{"formula": "tantalum telluride TaTe2", "sg": "Pa-3", "xc": "r2SCAN+rVV10", "remark": "doubtful: it includes the strain energy of another functional's geometry", "ΔE relative to C2/m [meV per atom]": 414.8}
{"formula": "intermetallic InSn", "sg": "Pm-3m", "xc": "revPBE", "remark": "doubtful: it includes the strain energy of another functional's geometry", "ΔE relative to C2/m [meV per atom]": 18.15}
{"formula": "simple cubic BaBiO3", "xc": "SevenNet-l3i5 (machine-learned potential)", "ΔE relative to C2/m [meV per atom]": 19.82}
{"formula": "anatase TiO2", "sg": "I41/amd", "xc": "DFT (PBE)", "ΔE relative to C2/m [meV per atom]": 5.80}
{"formula": "bismuth selenide BiSe2", "sg": "Pa-3", "xc": "PBE+D3(BJ)", "ΔE relative to C2/m [meV per atom]": 209.4}
{"formula": "Pb2SSe", "sg": "R-3m", "xc": "WC", "remark": "doubtful: it includes the strain energy of another functional's geometry", "ΔE relative to C2/m [meV per atom]": -2.20}
{"formula": "post-perovskite Ga2O3", "xc": "DFT (PBEsol)", "ΔE relative to C2/m [meV per atom]": 254.8}
{"formula": "tantalum oxide Ta2O5", "sg": "Pbam", "xc": "DFT (r2SCAN)", "remark": "doubtful: it includes the strain energy of another functional's geometry", "ΔE relative to C2/m [meV per atom]": -40.54}
{"formula": "zinc blende SiGe", "sg": "F-43m", "xc": "DFT (PBEsol)", "ΔE relative to C2/m [meV per atom]": 7.00}
{"formula": "aluminum tantalum oxide AlTaO4", "sg": "Cmmm", "xc": "r2SCAN+rVV10", "remark": "doubtful: it includes the strain energy of another functional's geometry", "ΔE relative to C2/m [meV per atom]": 31.52}
{"formula": "orthorhombic InVO4", "xc": "DFT (PBEsol)", "ΔE relative to C2/m [meV per atom]": -21.27}
{"formula": "ferroelectric LiNbO3", "sg": "R3c", "xc": "DFT (PBEsol)", "ΔE relative to C2/m [meV per atom]": -49.48}
{"formula": "hafnium zirconium oxide HfZrO4", "sg": "I4_1/a", "xc": "DFT (PBEsol)", "ΔE relative to C2/m [meV per atom]": -10.14}
{"formula": "niobium titanium oxide NbTi3O8", "sg": "P2/m", "xc": "DFT (PBEsol)", "ΔE relative to C2/m [meV per atom]": -0.84}
{"formula": "B20 CoGe", "sg": "P213", "xc": "DFT (LDA)", "ΔE relative to C2/m [meV per atom]": 2.36}
{"formula": "As2SeTe2", "sg": "R3m", "xc": "r2SCAN+D3(BJ)", "remark": "doubtful: it includes the strain energy of another functional's geometry", "ΔE relative to C2/m [meV per atom]": -27.25}
{"formula": "bismuth iodide BiI", "sg": "P6_3/mmc", "xc": "optB88-vdW", "remark": "doubtful: it includes the strain energy of another functional's geometry", "ΔE relative to C2/m [meV per atom]": 732.2}
{"formula": "magnesium zinc oxide Mg3ZnO4", "sg": "Pm-3m", "xc": "DFT (r2SCAN)", "remark": "doubtful: it includes the strain energy of another functional's geometry", "ΔE relative to C2/m [meV per atom]": 0.35}
{"formula": "indium telluride InTe", "sg": "P-6m2", "xc": "MACE-MPA-0+D3(BJ) (machine-learned potential)", "ΔE relative to C2/m [meV per atom]": -13.14}
{"formula": "bismuth iron oxide BiFeO3", "sg": "R3c", "xc": "PET-OMat-S (machine-learned potential)", "remark": "not the ground state", "ΔE relative to C2/m [meV per atom]": -18.29}
{"formula": "lead tin sulfide PbSnS2", "sg": "Cm", "xc": "DFT (LDA)", "remark": "doubtful: it includes the strain energy of another functional's geometry", "ΔE relative to C2/m [meV per atom]": 0.39}
{"formula": "magnesium zinc oxide MgZnO2", "sg": "P3m1", "xc": "DFT (PBEsol)", "ΔE relative to C2/m [meV per atom]": 5.82}
{"formula": "orthorhombic perovskite CdSnO3", "xc": "MACE-MPA-0+D3(BJ) (machine-learned potential)", "ΔE relative to C2/m [meV per atom]": -90.92}
{"formula": "trigonal Se", "xc": "CHGNet 0.3.0 (machine-learned potential)", "remark": "doubtful: it includes the strain energy of another functional's geometry", "ΔE relative to C2/m [meV per atom]": -179.4}